{"compound": "amorphous ZrO2 film on amorphous SiO2", "system": "Zr atom (bonded to 5 O at 1.93 to 2.17 Å; 2.0 Å from the defect's centre; 1.4 Å into the amorphous ZrO2 from the interface) at an O vacancy (charge +2; 0.3 Å into the amorphous ZrO2 from the interface) in a stack", "method": "r2SCAN ΔSCF on HSE06 geometries", "remark": "atoms' shifts narrowly missed their lab check; one small model of the interface; includes a wider rearrangement of the stack; atoms move off their sites", "change in the same atom's Zr 3d binding energy on introducing the defect [eV]": 0.97}
{"compound": "Si(001)/SiO2/Hf0.5Zr0.5O2 stack", "system": "Zr atom (bonded to 6 O at 1.94 to 2.64 Å; 4.2 Å from the defect's centre; 4.7 Å into the amorphous Hf0.5Zr0.5O2 from the SiO2/Hf0.5Zr0.5O2 interface nearest the channel's upper face) at interstitial H (charge +1; 1.4 Å into the amorphous Hf0.5Zr0.5O2 from the SiO2/Hf0.5Zr0.5O2 interface nearest the channel's lower face) in a stack", "method": "PBEsol ΔSCF on HSE06 geometries", "remark": "atoms' shifts narrowly missed their lab check; one small model of the interface; a final state kept from drawing electrons into an empty level", "ΔBE(Zr 3d) vs. the interior mean of defect-free amorphous Hf0.5Zr0.5O2 [eV]": -0.04, "Zr 3d initial-state shift with respect to the average binding energy in the interior of the amorphous Hf0.5Zr0.5O2 without the defect [eV]": -0.05, "core-hole screening part of the zirconium 3d XPS peak shift from the mean position inside the defect-free amorphous Hf0.5Zr0.5O2 layer [eV]": 0.01}
{"compound": "o-Hf0.5Zr0.5O2(100) on a-SiO2", "system": "Zr atom (bonded to 1 H at 1.88 Å and 8 O at 2.11 to 2.62 Å; bonded to the added H; 4.0 Å into the orthorhombic Hf0.5Zr0.5O2 from the interface) at interstitial H (charge -1; 4.2 Å into the orthorhombic Hf0.5Zr0.5O2 from the interface) in a stack", "method": "PBEsol ΔSCF on HSE06 geometries", "remark": "atoms' shifts narrowly missed their lab check; one small model of the interface; the alloy is an ordered stand-in", "change in the same atom's Zr 3d binding energy on introducing the defect [eV]": -0.53, "initial-state contribution to the Zr 3d core-level shift relative to the same atom without the defect [eV]": -0.32, "ΔEB^final(Zr 3d), screening term only, vs. the same atom without the defect [eV]": -0.21}